formula	space group	case	theory	electron drift mobility along the second-best axis at T = 900 K from AMSET [cm² V⁻¹ s⁻¹]	polar optical phonon (POP) fraction of intrinsic electron scattering at 900 K [%]	electron POP scattering rate at 900 K (undoped crystal) [per ps]	electron mobility at n = 10¹⁹ cm⁻³ and 900 K (AMSET) [cm² V⁻¹ s⁻¹]	electrical conductivity σ calculated with AMSET for 10¹⁹ cm⁻³ electron doping at 900 K [S/cm]	n-type PF_max at 900 K (AMSET, best axis) [μW/(cm K²)]
trigonal ordered Mg₀.₈Cd₀.₂Se	#156	temperature: 900, carriers: electrons, doping: 19	r2SCAN	32	95	239.1	19	30	2.8
chalcopyrite CuAlS2	I-42d	temperature: 900, carriers: electrons, doping: 19	r2SCAN	33	94	113.5	26	41	28.6
RbInTe2	I4/mcm	temperature: 900, carriers: electrons, doping: 19	r2SCAN	16	98	232.5	17	27	13.9
orthorhombic Sn1 Sr2	#62	temperature: 900, carriers: electrons, doping: 19	r2SCAN	15	95	153.9	24	44	17.1
BiAlTeO6	P312	temperature: 900, carriers: electrons, doping: 19	r2SCAN	2	96	755.8	2	4	3.1
orthorhombic Ba1 Mg2 O3	#71	temperature: 900, carriers: electrons, doping: 19	r2SCAN	3	100	791.6	3	5	5.2
rhombohedral lead metastannate (PbSnO₃)	#148	temperature: 900, carriers: electrons, doping: 19	r2SCAN	2	94	655.0	2	2	6.8
SrLa2O4	Fd-3m	temperature: 900, carriers: electrons, doping: 19	r2SCAN	3	100	722.3	3	5	4.1